First-principles data

Formula; Theory; Remark; Work of separation [J/m2]
Na (111)/MoSe2 (0001) interface; r²SCAN+rVV10; this method failed a lab check: work of separation; 0.56